Computed values

cubic Cu₃Rh₈Sn₄Ti in Pm-3m, No. 221, element: Sn; r2SCAN, harmonic; square root of the one-axis MSD of tin atoms at 298 K calculated with the r²SCAN functional 0.068 angstrom
orthorhombic H₄LaRu in Cmcm, No. 63; r2SCAN+rVV10, from the Fermi surface; mean intraband plasma frequency 3.28 eV